Within rMS-RPBEl, Ag_Ni (site 2 of 2) in Al5Ni4Ti (P4/mmm, No. 123) (1 out of 16) is found to have a density of states within about 0.4 eV of the Fermi level of 0.478 states/eV per atom.

Within HSE06, ZrHfCN (I-4m2, No. 119) is found to have a density of states within about 0.4 eV of the Fermi level of 0.200 states/eV per atom.